Computed values

| Compound | Space group | System | Method | Remark | Result | measured |
|---|---|---|---|---|---|---|
| MoCrSe6 | Fm-3m | - | PBE | - | magnetization M 0.2 μB/atom | - |
| cubic Sr2HfGeO6 | Fm-3m | - | r2SCAN | - | ρ 7.057 g/cm³; mean distance to the closest neighbouring atom 2.091 angstrom; unit cell dimension a 7.893 angstrom; average of the 6 shortest interatomic distances from the Ge site 1.897 angstrom | - |
| rhombohedral FeCoNi2 | R3m | at p = 1.5 GPa | PBEsol | - | unit cell dimension a 3.928 angstrom; cell parameter along the c axis 19.20 angstrom; ρ 9.016 g/cm³; mean distance to the closest neighbouring atom 2.357 angstrom; shortest Co nearest-neighbour distance 2.300 angstrom; longest center-to-vertex distance in the Co coordination polyhedron 2.797 angstrom | - |
| YSc4N5 | C2/m | - | r2SCAN | doubtful | electron effective mass m* 0.23 m₀ | - |
| C15 YIr2 | - | biaxially strained by +0.5% in the (001) plane | PBEsol | - | density of states within about 0.2 eV of the Fermi energy 0.597 states/eV per atom; ΔE vs. the undeformed cell 0.786 meV/atom; average of the two in-plane principal stresses (tension taken as positive) 1.482 GPa | - |
| 2H-SiC | P63mc | started as wurtzite | WC | - | c33 544.6 GPa; c44 154.0 GPa | - |
| willemite-II Si3N4 | I-43d | - | GFN1-xTB (tight binding) | - | electron effective mass m* 0.76 m₀ | Si3N4 (amorphous): electron mass = 0.5 m_e (film, approximate value) |
| tetragonal Cu4BiAs | P4mm | - | PBEsol | - | volume per atom 16 Å^3/atom | - |